{"formula": "ScGaNb2O8", "sg": "P-1", "case": "+4.5% (010) biaxial strain", "xc": "DFT (PBEsol)", "hole mass (harmonic mean over directions) [m_e]": 1.816, "energy relative to the unstrained cell [meV/atom]": 42.98, "mean in-plane stress, positive in tension [GPa]": 13.69}
{"formula": "Zn8SeTe7", "sg": "Pmm2", "xc": "r2SCAN meta-GGA", "hole mass (harmonic mean over directions) [m_e]": 0.231, "median energy of the optical transitions [eV]": 4.948}
{"formula": "Cs6BiSbSe6", "sg": "R3m", "xc": "DFT-LDA", "hole mass (harmonic mean over directions) [m_e]": 1.402}
{"formula": "RbAuF6", "sg": "R-3", "xc": "r2SCAN meta-GGA", "hole mass (harmonic mean over directions) [m_e]": 4.536}
{"formula": "C14H14Cl2N2O4Pt", "sg": "C2/c", "case": "at 3 GPa", "xc": "r²SCAN+D3(BJ)", "remark": "doubtful", "hole mass (harmonic mean over directions) [m_e]": 7.374}
{"formula": "TiSi2O6", "sg": "C222", "case": "under an applied pressure of 5 GPa", "xc": "DFT (PBEsol)", "remark": "doubtful", "hole mass (harmonic mean over directions) [m_e]": 1.985}
{"formula": "CaB2GeO6", "sg": "R-3", "xc": "HSE06 hybrid DFT", "remark": "doubtful", "hole mass (harmonic mean over directions) [m_e]": 2.832}
{"formula": "hexagonal close-packed Ar", "xc": "LDA (VWN)", "remark": "doubtful", "hole mass (harmonic mean over directions) [m_e]": 3.565}
{"formula": "Bi4Sb2Se3", "sg": "P-3m1", "xc": "TASK", "hole mass (harmonic mean over directions) [m_e]": 0.192}
{"formula": "Y2SnTe4", "sg": "Cm", "case": "under an applied pressure of 1 GPa", "xc": "r2SCAN meta-GGA", "hole mass (harmonic mean over directions) [m_e]": 0.775}
{"formula": "AuC6F5", "sg": "Cmcm", "xc": "rSCAN", "remark": "doubtful", "hole mass (harmonic mean over directions) [m_e]": 0.734}
{"formula": "S", "sg": "R-3", "case": "at 1.5 GPa", "xc": "r²SCAN+D3(BJ)", "hole mass (harmonic mean over directions) [m_e]": 2.042}
{"formula": "InAlW2O8", "sg": "P-3m1", "xc": "AM05", "remark": "doubtful", "hole mass (harmonic mean over directions) [m_e]": 2.801}
{"formula": "MgBeMn2Te4", "sg": "Cm", "xc": "HSE06 hybrid DFT", "hole mass (harmonic mean over directions) [m_e]": 0.559, "largest spin moment on one atom [μB]": 4.486}
{"formula": "Tl2NbO3F", "sg": "I4mm", "case": "-0.5% uniaxial strain along [100]", "xc": "r2SCAN meta-GGA", "remark": "doubtful", "hole mass (harmonic mean over directions) [m_e]": 1.676}
{"formula": "SrCa3Zn2N2As2", "sg": "Pm", "xc": "DFT (PBEsol)", "hole mass (harmonic mean over directions) [m_e]": 0.197, "median energy of the optical transitions [eV]": 3.580}